First-principles data

## *HCO → *CH + *O over Mo(110)
optB88-vdW//rev-vdW-DF2 results
remark: the same calculation in rev-vdW-DF2 missed its lab check
intrinsic activation energy of the surface step, from the adsorbed reactant: 0.27 eV

## *CHNH → *HCN + *H over Ru(10-15)
rev-vdW-DF2 results
remark: this method missed its lab check
intrinsic activation energy of the surface step, from the adsorbed reactant: 1.03 eV